Simulation summary

Within GGA-PBEsol, the band of the bend of OH bonded to Al and In (the lower in wavenumber of 2 such; one mode per cell) at the reacting site before the step O-H* + O-AlCl2* → (O)2AlCl* + HCl (earlier: AlCl3 monomer binds at O-H and loses Cl as HCl) on amorphous InGaZnO4 with 6.9 OH per nm² (1.2 nm² cell) (remark: not checked against measurements; one small patch, and a learned potential made the glass; other bonds also changed, which the equation doesn't show) is found to have an infrared intensity per cell for polarization perpendicular to the surface of 52 km/mol.

Within r2SCAN meta-GGA, polar orthorhombic (Pca21) Hf0.5Zr0.5O2 ((011) film at +1% biaxial strain, one quasi-random Hf16Zr16O64 cell, uniform polarization reversal with the polar and spacer layers swapping roles) (remark: not checked against measurements) is found to have a barrier height for polarization switching of 63.0 meV per formula unit and a ferroelectric polarization Ps along c, half of the total reversal 2P_s of 49.1 μC cm⁻².

The band of the scissor of NH2 bonded to Hf and Si (one mode per cell) at the reacting site after the step N-Hf(NH2)(NEtMe)2* + NH3 → N-Hf(NH2)2(NEtMe)* + HNEtMe (earlier: Hf(NEtMe)4 binds at N-H and loses NEtMe as HNEtMe, then NH3 replaces the grafted group's NEtMe with NH2, releasing HNEtMe) on NH2/NH-terminated β-Si3N4(0001) (6.0 NH2 nm⁻², 6.0 NH nm⁻²) (1.5 nm² surface cell) was studied in GGA-PBEsol (remark: not checked against measurements; the product may have lower forms), where its infrared intensity per cell for polarization perpendicular to the surface equals 4.2 km/mol.

Bi_{Ti} in anatase TiO2 (I4_1/amd) (charge 0, spin 1/2, about D2d symmetry, nucleus: O with 2 Ti at 1.97 to 1.99 Å and 1 Bi at 2.18 Å, 2.18 Å from the atom with the most spin, mean of 2 alike) was studied in r2SCAN on HSE06 geometries (remark: this charge is never the stable one), where its oxygen-17 quadrupole coupling constant (QCC) equals 3.37 MHz and its Voronoi atomic spin population ρ equals 0.107 electrons.

Cu_{Ge} in rutile GeO2 (P4_2/mnm) (charge 0, spin 3/2, about Cs symmetry, nucleus: O with 2 Ge at 1.84 to 1.86 Å and 1 Cu at 1.90 Å, 1.9 Å from the atom with the most spin) was studied in PBEsol on HSE06 geometries (remark: not a gapped ground state in this method), where its ¹⁷O isotropic hyperfine coupling constant equals -18.3 MHz, its anisotropic part b of the ¹⁷O hyperfine interaction (A∥ = a_iso + 2b) equals -6.69 MHz, its oxygen-17 quadrupole coupling constant (QCC) equals 7.27 MHz and its Voronoi atomic spin population ρ equals 0.167 electrons.

Within RPBE on r2SCAN geometries, lanthanum impurity atoms dissolved in WN (Pm-3m) (chemical potentials bounded by the elemental phases or spontaneous vacancy formation, competing compounds not considered) (remark: not checked against measurements; a lower resting form isn't counted; this route is in doubt) is found to have a W-rich equilibrium activation enthalpy of interstitial diffusion, with its most stable site as the zero of energy of 5.31 eV and a N-rich equilibrium activation enthalpy of interstitial diffusion, with its most stable site as the zero of energy of 5.77 eV.

Within r2SCAN meta-GGA, S_{Si} in 4H-SiC (4H polytype, charge 0, Cs symmetry, local vibrational mode: the 2nd highest of 4 found about its light atoms, mostly of atoms other than the defect's S, in a phonon gap) (remark: its lab check passed, but had no case like this) is found to have a harmonic wavenumber of 710 1/cm and a harmonic LVM frequency with the defect's S as S-34 instead of S-32 of 708 1/cm.

Within r2SCAN+rVV10, a single B adatom on Pt(100) (remark: not checked against measurements) is found to have an Eb of the adatom relative to the free atom (negative = bound) of -8.224 eV.

Sn6 cluster on freestanding monolayer MoS2 with one in 16 top S atoms missing (minimum-energy piled-up or vertical arrangement) was studied in r2SCAN+rVV10, where its minimum intra-cluster Sn-Sn bond length equals 2.87 angstrom, its shortest distance to a surface S atom equals 2.66 angstrom, its Bader net charge on the supported cluster (positive = electron-deficient) equals 1.06 e, its cluster-projected net spin moment, Hirshfeld scheme equals 0.0 Bohr magnetons and its cluster–substrate binding energy excluding the relaxation of the detached cluster (positive = bound) equals 4.29 eV.

The removal of one surface atom as SiF4(g) on rearranged form of α-cristobalite SiO2(101) with NH2, after adsorbing 4.9 HF per nm² (1.63 nm² cell) was studied in HSE06//r2SCAN+rVV10 (remark: not checked against measurements; an upper bound; the surface is metastable, as it has a lower form), where its energy cost of removal at the easiest site found, with any ligands abstracted from the surface equals 4.67 eV.

An O atom (bonded to 2 Ga and 1 Zn; 3.76 Å from the defect) at interstitial H (charge +1; as a hydroxyl; nearest metals Zn at 2.4 Å, Ga at 2.4 Å, In at 2.6 Å, In at 2.6 Å and In at 2.7 Å) in amorphous In-Ga-Zn oxide (In:Ga:Zn = 1:2:1) was studied in LAK on r2SCAN geometries (remark: such values missed their lab check; a learned potential made the glass), where its oxygen-17 quadrupolar coupling C_Q equals 6.05 MHz.

Within ωB97M-V with measured sublimation enthalpies, MoF6 (g) + 6 SiH(CH3)3 (g) = Mo (s) + 6 SiF(CH3)3 (g) + 3 H2 (g) (remark: this method missed its lab check) is found to have a ΔrH(298 K) of -9.39 eV.

Within r2SCAN meta-GGA, fluorine interstitial defect in amorphous In-Ga-Zn oxide of metal composition In:Ga:Zn = 4:1:1 (charge -1, F as fluoride, bonded to In (2.15 Å), In (2.16 Å), Zn (2.48 Å)) (remark: a learned potential made the glass) is found to have a highest harmonic wavenumber of the defect with the host atoms frozen of 377 1/cm and an atoms-in-molecules (AIM) charge on that fluorine atom of -0.81 e.

migration of N along a Σ3 [1-10](111) symmetric tilt grain boundary in fcc-Ir was studied in GGA-PBEsol (remark: the same calculation in r2SCAN missed its lab check), where its activation energy for migration of interstitial N along [1-10] equals 1.90 eV and its activation energy for migration of interstitial N along [11-2] equals 1.90 eV.

Within r2SCAN meta-GGA, a nearest-neighbor N_{O}–Ta_{Hf} pair in monoclinic HfO2 (O site, CN = 3 (Hf), d_avg = 2.08 Å, M = 0 μB (q = +2), 1 μB (q = +1)) (remark: one charge is never the lowest (negative U); the host also self-traps holes; such energies were too low in their lab check) is found to have a vertical valence-band-to-defect transition energy, initial charge +2 of 4.23 eV.

gaseous Te(OMe)2 (name: dimethoxotellurium) was studied in binary-encounter-Bethe (BEB) theory on Hartree-Fock orbitals with an ωB97M-V threshold (remark: this method missed its lab check), where its total electron ionization (EI) cross-section maximum equals 13.0 Å².

Within DD-PBE0 on HSE06 geometries, a nearest-neighbor Ge_{Ga}–Li_{Ga} pair in GaN (charge 0, spin 1/2, about Cs symmetry, nucleus: Ga with 4 N at 1.93 to 1.96 Å, 1.94 Å from the atom with the most spin, mean of 2 alike) is found to have a ⁶⁹Ga quadrupole coupling constant of 15.3 MHz and a Voronoi atomic spin population ρ of -0.005 electrons.

A Ga atom (bonded to 4 O; 3.61 Å from the defect) at an O vacancy holding one H (charge -1; as H on metal; the missing O was bonded to 1 In and 2 Ga; nearest metals Ga at 1.3 Å, Ga at 1.8 Å, In at 2.4 Å, Ga at 3.1 Å and Ga at 3.6 Å) in amorphous In-Ga mixed oxide with a molar In-to-Ga ratio of 1:5 was studied in LAK on r2SCAN geometries (remark: such values missed their lab check; a learned potential made the glass; the structure isn't a minimum in HSE06; it may ionize in a larger cell; metals trap two of the electrons, and in HSE06 such forms are almost never as stable as charge +1), where its ⁷¹Ga NMR quadrupolar coupling parameter C_Q equals 11.9 MHz.

Within G0W0@ωB97X-D3(BJ)//ωB97X-D3(BJ), gaseous Hf(OH)2 (name: dihydroxohafnium) (remark: not checked against measurements) is found to have a binding energy of occupied level 1 counted down from the HOMO, degenerate levels counted once of 6.8 eV, a binding energy of occupied level 2 counted down from the HOMO, degenerate levels counted once of 12.0 eV, a binding energy of occupied level 3 counted down from the HOMO, degenerate levels counted once of 12.6 eV, a binding energy of occupied level 4 counted down from the HOMO, degenerate levels counted once of 16.2 eV, a binding energy of occupied level 5 counted down from the HOMO, degenerate levels counted once of 17.9 eV and a binding energy of occupied level 6 counted down from the HOMO, degenerate levels counted once of 30.2 eV.

the reaction Al(CH3)2ClI* → Al(CH3)2I* + Cl* on Al/Cu-terminated θ-CuAl2(101) was studied in harmonic transition-state theory on RPBE//rev-vdW-DF2 (remark: an adsorbate has partly split), where its common logarithm of the rate constant of the back reaction in s⁻¹ per site, at 300 °C and unit coverages equals 8.3.

gaseous VS (name: vanadium monosulfide) was studied in binary-encounter-Bethe (BEB) theory on G0W0 levels//ωB97X-D3(BJ) (remark: not checked against measurements), where its ionization rate constant Kiz for Maxwellian electrons at Te = 2 eV equals 1e-15 m³/s, its ionization rate constant Kiz for Maxwellian electrons at Te = 3 eV equals 5.5e-15 m³/s, its ionization rate constant Kiz for Maxwellian electrons at Te = 5 eV equals 2.5e-14 m³/s and its ionization rate constant Kiz for Maxwellian electrons at Te = 10 eV equals 9.3e-14 m³/s.

Within HSE06 ΔSCF on r2SCAN+rVV10 geometries, a C atom (bonded to 3 H and Al; one of 2 alike) of intact adsorbed AlMe2(OiPr) on bare MgO(100) surface (adsorption density 0.71 nm⁻²) (remark: not checked against measurements) is found to have a C 1s CLS (reference: C bonded to 3 H and Al in AlMe2(OiPr) gas) of -1.66 eV.

Within G0W0@ωB97X-D3(BJ)//ωB97X-D3(BJ), gaseous MgCpH (name: (cyclopentadienyl)hydridomagnesium) (remark: not checked against measurements) is found to have a binding energy of occupied level 8 counted down from the HOMO, degenerate levels counted once of 22.7 eV and a binding energy of occupied level 9 counted down from the HOMO, degenerate levels counted once of 27.2 eV.

Within LAK on r2SCAN geometries, a Ga atom (bonded to 4 O; 3.97 Å from the defect) at an O vacancy (charge +2; the missing O was bonded to 1 Ga and 3 Zn; nearest metals Zn at 2.2 Å, Zn at 2.3 Å, Zn at 2.3 Å, Ga at 2.7 Å and Zn at 3.2 Å) in amorphous In-Ga-Zn oxide (In:Ga:Zn = 1:1:2) (remark: such values missed their lab check; a learned potential made the glass) is found to have a ⁷¹Ga NMR quadrupolar coupling parameter C_Q of -17.5 MHz.

Ni(CH2CHCH2)2 + HBr → Ni(CH2CHCH2)Br + CH3CHCH2 (gas-phase protonolysis) was studied in transition-state theory with Eckart tunneling on CCSD(T)//ωB97X-D3(BJ) (remark: the same calculation in ωB97M-V missed its lab check on rates; a large T1 diagnostic; its basis overbinds saddles with such heavy atoms, so the barrier is probably too low), where its base-10 logarithm of the limiting high-pressure rate constant k∞ in cm³ molecule⁻¹ s⁻¹ at 100 °C equals -15.2, its base-10 logarithm of the limiting high-pressure rate constant k∞ in cm³ molecule⁻¹ s⁻¹ at 200 °C equals -14.8, its base-10 logarithm of the limiting high-pressure rate constant k∞ in cm³ molecule⁻¹ s⁻¹ at 300 °C equals -14.4 and its base-10 logarithm of the limiting high-pressure rate constant k∞ in cm³ molecule⁻¹ s⁻¹ at 400 °C equals -14.2.

A nearest-neighbor F_{O}–Vac_{Zn} pair in ZnO (M_tot = 1 μ_B at q = 0, M_tot = 0 μ_B at q = -1) was studied in HISS + one-dimensional multiphonon theory with HSE06 coupling (remark: such values missed their lab check badly, and real capture can be far faster), where its electron capture cross-section σn at 300 K via direct multiphonon emission, defect charge q = 0 before capture equals 2.2e-19 cm².

subsurface O migration toward the (100) surface of Cu (3 O adatoms per cell (5.1 per nm²), the least tightly bound one going from its lowest-energy absorbed state 2.15–4.3 Å deep to the lowest-energy one up to 2.15 Å deep, the rest staying on the surface) was studied in RPBE on rescaled rev-vdW-DF2 geometries (remark: not checked against measurements; not the effective barrier, as the route passes a lower minimum that would trap the atom), where its transition-state energy relative to the initial state, excluding zero-point energy equals 0.26 eV.

Within r2SCAN meta-GGA, an O atom (neighbours Zn at 1.92 Å (which has 4 O), Zn at 2.02 Å (4 O), In at 2.16 Å (5 O), Zn at 2.16 Å (4 O); 2.25 Å from the defect) at an O vacancy (charge 0; the missing O was bonded to 3 In and 1 Zn; nearest metals In at 1.9 Å, Zn at 2.3 Å, In at 2.4 Å, In at 2.5 Å and Zn at 2.8 Å) in a-In–Ga–Zn–O with cation ratio In:Ga:Zn = 2:1:3 (remark: not checked against measurements; a learned potential made the glass; it may ionize in a larger cell; with the core hole its sign may differ) is found to have an initial-state chemical shift of the O 1s binding energy from its mean in the defect-free film of -0.12 eV and a ΔEB(O 1s, initial state) with respect to the same site in the defect-free cell of 0.64 eV.

Within HSE06 hybrid DFT, In replacing Al near the interface of an amorphous Al2O3 layer on amorphous InGa3Zn2O8 (1.4 Å into the amorphous Al2O3 from interface 1, at a site bonded to 4 O, Fermi level at the VBM of amorphous InGa3Zn2O8, against tetragonal In and fcc Al) (remark: one site in one model; a hybrid's energy for a metal is a doubtful reference; not checked against measurements) is found to have an E_form(q = 0) of 3.80 eV.

Within harmonic transition-state theory on optB88-vdW//rev-vdW-DF2, the reaction RhCl(CO)2* → Rh(CO)2* + Cl* on Rh(211) precovered with 10.3 B per nm² (1.07 nm² cell) (remark: the same calculation in rev-vdW-DF2 missed its lab check on clean surfaces' barriers; it may split as it lands; may be too fast, as any rise to the separated fragments isn't counted) is found to have a log10 of the forward rate coefficient in s⁻¹ at 200 °C of 9.1, a log10 of the forward rate coefficient in s⁻¹ at 300 °C of 9.7 and a log10 of the forward rate coefficient in s⁻¹ at 400 °C of 10.1.

the elementary step SiH2I2* → SiHI2* + H* on the Si termination of tetragonal MoSi2(112) at 5.6 nm⁻² I precoverage (supercell area of 1.24 nm²) was studied in harmonic transition-state theory on r2SCAN+rVV10//rev-vdW-DF2 (remark: the same calculation in rev-vdW-DF2 missed its lab check on clean surfaces' barriers; the barrier may be far too high, as the path may not begin at the reactant's lowest pose; the surface itself rearranges; the layer rearranges into a higher form than its reference, and a lower one may exist; the search may have missed a lower arrangement of the layer), where its common logarithm of the reaction probability per surface collision from the gas phase at 300 °C, layer blocking not included equals -11.7.

missing O atom near the interface of amorphous La2O3 with amorphous HfO2 (layer: amorphous La2O3, distance from interface 1: 1.2 Å, bonded atoms: 1 Hf + 3 La) was studied in HISS (remark: one site in one model; shallow levels aren't counted; includes a wider rearrangement of the stack; a lower structure may be missing), where its preferred charge state for a Fermi level at the valence band top of amorphous La2O3 equals 2 e and its thermodynamically stable charge state for EF at the a-La2O3 CBM equals -2 e.